Calculated properties

At the r2SCAN with HSE06 band edges level, W_Ta in AgTaO₃ (space group R3̄c) (equilibrated with the crystal's decomposition phases) (remark: further charges may be stable) shows a formation energy with Fermi level at valence band top (charge +1) of -1.24 eV, a formation energy with Fermi level at valence band top (charge 0) of 1.76 eV, a formation energy with Fermi level at valence band top (charge -1) of 5.10 eV and a formation energy with Fermi level at valence band top (charge -2) of 8.30 eV. At the r2SCAN+rVV10 with HSE06 band edges level, Gd on Y's site in Y2Se3 (space group Fddd) (site 16g at 0.12 0.12 0.38, in the growth that favours it most) shows a formation energy with Fermi level at valence band top (charge 0) of 0.08 eV.